Within PBE+D3(BJ), ZrMoS4 [P-6m2] (uniaxial strain ε = -0.8% along [0001]) is found to have an atomic volume of 19.2 Å³/atom.

Within PET-MAD-S 1.6 (machine-learned potential), SiGe [P3m1] (at 4 GPa) is found to have an atomic volume of 20.5 Å³/atom.